Computed values

ordered Al₀.₂₅In₀.₇₅Se₂ in #8; PBEsol+D3(BJ) (remark: doubtful: it includes the strain energy of another functional's geometry); mixing enthalpy with respect to C2/m InSe₂ and C2/m AlSe₂ 16.07 meV/atom